{"compound": "Si3Ge (P-4m2) with a substitutional Sn concentration of 3.8×10²⁰/cm³ (3.12% of Ge lattice sites)", "system": "atomically ordered alloy, neutral dopants on a regular lattice, r2SCAN cell of the dopant-free crystal, SOC off", "method": "HSE06 on r2SCAN geometries", "remark": "not checked against measurements", "v_doped/v_undoped (conduction band velocity, supercell folding corrected, at the filling level for one electron per dopant)": 1, "unfolded conduction-band spectral weight at the Fermi level expected for one electron per dopant [%]": 100, "Sn-projected weight of the conduction band at the EF expected for one electron per dopant [%]": 1.4, "conduction-band character from the original atom on the dopant site before substitution, at the one-electron-per-dopant Fermi level [%]": 1.3}
{"compound": "InGaZnO4 (R3m) with Tl on 11.1% of the Ga sites (1.4×10²¹ cm⁻³)", "system": "crystal with Ga and Zn in separate layers, periodic array of neutral dopants, at the undoped r2SCAN lattice, no spin-orbit coupling", "method": "r²SCAN", "remark": "not checked against measurements", "v_doped/v_undoped (conduction band velocity, supercell folding corrected, at the filling level for one electron per dopant)": 0.93, "unfolded conduction-band spectral weight at the Fermi level expected for one electron per dopant [%]": 77, "Tl-projected weight of the conduction band at the EF expected for one electron per dopant [%]": 17, "conduction-band character from the original atom on the dopant site before substitution, at the one-electron-per-dopant Fermi level [%]": 1.8}
{"compound": "V-doped 2H-WS2 (P63/mmc) with 2% of W sites substituted (3.7×10²⁰ cm⁻³)", "system": "layered bulk crystal, periodic neutral dopants, pristine r2SCAN+rVV10 cell, no SOC", "method": "LAK on r2SCAN+rVV10 geometries", "remark": "not checked against measurements", "folding-corrected band slope dE/dk at the Fermi surface relative to the undoped band's": 0.97, "band-unfolding weight on the Fermi surface [%]": 86, "V character of the band at the Fermi surface [%]": 8.4, "fraction of the band on the replaced host atom prior to doping, at the Fermi surface [%]": 1.4}
{"compound": "3C-SiC (F-43m) with Te on 3.12% of the Si sites (1.5×10²¹ cm⁻³)", "system": "periodic array of neutral dopants, at the undoped r2SCAN lattice, site symmetry -43m, no spin-orbit coupling", "method": "TASK on r2SCAN geometries", "remark": "not checked against measurements; another form is close in energy, and other methods may prefer it", "folding-corrected band slope dE/dk at the Fermi surface relative to the undoped band's": 0.96, "band-unfolding weight on the Fermi surface [%]": 85, "Te character of the band at the Fermi surface [%]": 18, "fraction of the band on the replaced host atom prior to doping, at the Fermi surface [%]": 2.2}
{"compound": "heavily silicon-doped ZnO (P63mc, 6.25% of the zinc replaced, 2.6×10²¹ dopant atoms/cm³)", "system": "periodic charge-neutral doping, pristine r2SCAN lattice constants, SOC not included", "method": "r²SCAN", "remark": "not checked against measurements", "folding-corrected band slope dE/dk at the Fermi surface relative to the undoped band's": 0.96, "band-unfolding weight on the Fermi surface [%]": 75, "Si character of the band at the Fermi surface [%]": 1.9, "fraction of the band on the replaced host atom prior to doping, at the Fermi surface [%]": 2.5}
{"compound": "InGaZnO4 (R3m) with Ge on 25% of the Ga sites (3.1×10²¹ cm⁻³)", "system": "crystal with Ga and Zn in separate layers, periodic array of neutral dopants, at the undoped r2SCAN lattice, no spin-orbit coupling", "method": "r²SCAN", "remark": "not checked against measurements", "folding-corrected band slope dE/dk at the Fermi surface relative to the undoped band's": 1, "band-unfolding weight on the Fermi surface [%]": 93, "Ge character of the band at the Fermi surface [%]": 9.6, "fraction of the band on the replaced host atom prior to doping, at the Fermi surface [%]": 4.3}
{"compound": "Si3Ge (P-4m2) with C on 0.694% of the Si sites (2.5×10²⁰ cm⁻³)", "system": "ordered alloy, periodic array of neutral dopants, site beside 4 Si, at the undoped r2SCAN lattice, site symmetry -42m, no spin-orbit coupling", "method": "LAK on r2SCAN geometries", "remark": "not checked against measurements; another form is close in energy, and other methods may prefer it", "v_doped/v_undoped (conduction band velocity, supercell folding corrected, at the filling level for one electron per dopant)": 1.01, "unfolded conduction-band spectral weight at the Fermi level expected for one electron per dopant [%]": 99, "C-projected weight of the conduction band at the EF expected for one electron per dopant [%]": 0.0, "conduction-band character from the original atom on the dopant site before substitution, at the one-electron-per-dopant Fermi level [%]": 0.3}
{"compound": "InAs (F-43m) with Si on 6.25% of the In sites (1.1×10²¹ cm⁻³)", "system": "periodic array of neutral dopants, at the undoped r2SCAN+rVV10 lattice, no spin-orbit coupling", "method": "TASK on r2SCAN geometries", "remark": "not checked against measurements", "folding-corrected band slope dE/dk at the Fermi surface relative to the undoped band's": 0.97, "band-unfolding weight on the Fermi surface [%]": 87, "Si character of the band at the Fermi surface [%]": 6.0, "fraction of the band on the replaced host atom prior to doping, at the Fermi surface [%]": 3.2}
{"compound": "Ta-doped 2H-WS2 (P63/mmc) with 3.12% of W sites substituted (5.7×10²⁰ cm⁻³)", "system": "layered bulk crystal, periodic neutral dopants, pristine r2SCAN+rVV10 cell, no SOC", "method": "LAK on r2SCAN+rVV10 geometries", "remark": "not checked against measurements", "folding-corrected band slope dE/dk at the Fermi surface relative to the undoped band's": 0.98, "band-unfolding weight on the Fermi surface [%]": 84, "Ta character of the band at the Fermi surface [%]": 5.3, "fraction of the band on the replaced host atom prior to doping, at the Fermi surface [%]": 2.1}
{"compound": "bulk GaAs (F-43m) in which 1.56% of the gallium sites are occupied by zinc (impurity density 3.4×10²⁰ cm⁻³)", "system": "periodic charge-neutral doping, pristine r2SCAN lattice constants, SOC not included", "method": "LAK on r2SCAN geometries", "remark": "not checked against measurements", "folding-corrected band slope dE/dk at the Fermi surface relative to the undoped band's": 0.98, "band-unfolding weight on the Fermi surface [%]": 94, "Zn character of the band at the Fermi surface [%]": 1.7, "fraction of the band on the replaced host atom prior to doping, at the Fermi surface [%]": 0.4}
{"compound": "bulk GaAs (F-43m) in which 3.12% of the arsenic sites are occupied by tellurium (impurity density 6.9×10²⁰ cm⁻³)", "system": "periodic charge-neutral doping, pristine r2SCAN lattice constants, SOC not included", "method": "LAK on r2SCAN geometries", "remark": "not checked against measurements", "folding-corrected band slope dE/dk at the Fermi surface relative to the undoped band's": 1, "band-unfolding weight on the Fermi surface [%]": 98, "Te character of the band at the Fermi surface [%]": 2.0, "fraction of the band on the replaced host atom prior to doping, at the Fermi surface [%]": 1.2}
{"compound": "InP (F-43m) with Se on 3.7% of the P sites (7.3×10²⁰ cm⁻³)", "system": "periodic array of neutral dopants, at the undoped r2SCAN+rVV10 lattice, no spin-orbit coupling", "method": "LAK on r2SCAN geometries", "remark": "not checked against measurements", "folding-corrected band slope dE/dk at the Fermi surface relative to the undoped band's": 0.98, "band-unfolding weight on the Fermi surface [%]": 97, "Se character of the band at the Fermi surface [%]": 3.8, "fraction of the band on the replaced host atom prior to doping, at the Fermi surface [%]": 1.4}